Computed values

Q: What does r2SCAN+rVV10 give for a full inhibitor layer of (dimethylamino)trimethylsilane (bound by SiMe3(NMe2) + F* → C2H6N* + SiC3H9F) on amorphous HfO₂ surface with 6.7 F atoms per nm² (1.19 nm² cell, 2.5 molecules per nm²) (remark: another form might fill its gaps; one patch of a glass that a learned potential made; the slab has a lower form; this layer may not form)?
A: The widest pinhole diameter upon removal of the most weakly adsorbed molecule is 7.0 Å, the surface coverage θ from the molecules' van der Waals radii is 0.51, the diameter of the largest opening between the molecules is 5.1 Å and the average height of each molecule's highest atom above the surface is 1.8 Å.